DFT results

K₃Sc(BO₃)₂ (P3̄m1) was studied in r2SCAN, where its volume equals 13.9 Å³/atom.